DFT results

According to DFT (PBEsol), Y₁₂SiGeTe₆Se₄ (space group C2/m, No. 12) has a density of states within about 0.4 eV of the Fermi level of 0.398 states/eV per atom, a highest zone-centre vibration of the computed cell of 332.5 cm⁻¹ and an energy of mixing from Y6SiTe3Se2 and Y6GeTe3Se2 in the C2/m structure of -0.077 meV/atom.

At the rev-vdW-DF2 level, NbSnTe3Se (space group Pm) shows a density of states within about 0.4 eV of the Fermi level of 0.444 states/eV per atom.

At the HSE06+D3(BJ) level, GaAlNP(11-20) (space group P3m1, No. 156) (slab thickness = 5.2 Å) shows an electron affinity of 3.96 eV.

At the r2SCAN+rVV10 level, Pt₈PdCu₂(0 0 1) (space group C2/m, No. 12) (slab thickness = 11.8 Å) shows a work function of 5.26 eV.

At the hybrid DFT (HSE06) level, BaH4O3 (space group Pmc21) shows a lattice constant a of 3.891 Å, a lattice constant b of 6.385 Å and a lattice constant c of 7.007 Å.

According to BLYP, a neutral Nb vacancy in Hf₂NbMo₃ (space group R-3m, No. 166) (24-atom host supercell) has a density of states within about 0.4 eV of the Fermi level of 0.899 states/eV per atom.

At the mBEEF level, a neutral P vacancy (next to 4 Ga) in Ga₄AlP₂As₃ (space group P1, No. 1) (30-atom host supercell) shows a calculated widest gap near the Fermi level of 0.374 eV and a calculated gap between filled and empty levels of 0.000 eV.

At the DFT (r2SCAN) level, Ca₄GeTe₂S₃ (space group C2, No. 5) shows a formation energy of -1.73 eV per atom.